Simulation summary

MgAg3 (Pmmm)
functional: OFR2
formation energy from the elements: -0.10 eV/atom

BaSiZn (No. 194)
functional: r2SCAN
formation energy from the elements: -0.47 eV/atom

NY$_2$ (No. 166)
functional: HSE06
formation energy from the elements: -1.17 eV/atom

CuGe$_2$HfPd (No. 119)
functional: LDA
formation energy from the elements: -0.43 eV/atom

SSe$_3$Zn$_4$ (No. 47)
functional: PBEsol
formation energy from the elements: -0.44 eV/atom

NbWAl (Imma)
functional: HSE06
remark: doubtful: it includes the strain energy of another functional's geometry
formation energy from the elements: -0.13 eV/atom

CaPbSe$_2$ (No. 123)
functional: PET-OMat-S (machine-learned potential)
formation energy from the elements: -1.28 eV/atom

Ta2Mo2CN (Pm)
functional: PET-OMAD-S (machine-learned potential)
formation energy from the elements: -0.55 eV/atom

AgCuNiTa (No. 119)
functional: optB88-vdW
formation energy from the elements: 0.20 eV/atom

Ba$_2$Bi$_2$CuLi (No. 187)
functional: PBEsol
formation energy from the elements: -0.70 eV/atom

Au$_2$F$_8$Mg (No. 12)
functional: rVV10
formation energy from the elements: -1.82 eV/atom

Ba$_2$HfSe$_4$ (No. 139)
functional: r2SCAN
formation energy from the elements: -2.04 eV/atom